First-principles data

At the HSE06 on r2SCAN geometries level, the recoil ejection of GaCl from the surface of rearranged form of bare β-Ga2O3(010), then modified (O replaced by 2 Cl: 0.7 per nm²) (outward-normal kick to the whole GaCl group incl. shared ligands, 3 Ga-O and 1 Cl-Ga bonds to the surface, Ga 0.93 Å below the highest atom, 1.37 nm² cell, 0 K) (remark: not checked against measurements) shows a frozen-atom removal energy (to take neutral GaCl far away with every atom frozen) of 7.61 eV. At the HSE06 on r2SCAN geometries level, the recoil ejection of HfCl2 from the surface of amorphous HfO2 with 6.7 OH per nm², then modified (OH replaced by Cl: 3.3 per nm²) (kick along the outward normal to the group HfCl2 as a whole with ligands that it shared with its neighbours, which has 5 Hf-O and 2 Cl-Hf bonds to the surface and whose Hf lies 3.39 Å below the highest atom, 1.19 nm² cell at 0 K) (remark: not checked against measurements; a learned potential made the glass) shows a frozen-atom removal energy (to take neutral HfCl2 far away with every atom frozen) of 20.40 eV. According to HSE06 on r2SCAN geometries, the recoil ejection of Ga(OH2) from the surface of initially bare amorphous InGaZnO4, then with 12.0 HCl per nm² added (recoil group: whole Ga(OH2), direction: outward normal, Ga-O bonds to surface: 4, depth of group's Ga below highest atom: 6.90 Å, cell: 1.16 nm², temperature: 0 K) (remark: not checked against measurements; a learned potential made the glass) has a frozen-atom removal energy (to take neutral Ga(OH2) far away with every atom frozen) of 14.66 eV. At the r2SCAN meta-GGA level, the recoil ejection of H from the surface of silicon (110) terminated by hydrogen on each top silicon atom, then given 1.6 more hydrogen atoms per nm² (H knocked outward at 0° to the surface normal, no atom higher, 1 H-Si bond to the substrate, 1.25 nm² supercell at 0 K) (remark: this method missed its lab check on differences between elements' cohesive energies) shows a frozen-atom removal energy (to take neutral H far away with every atom frozen) of 3.64 eV.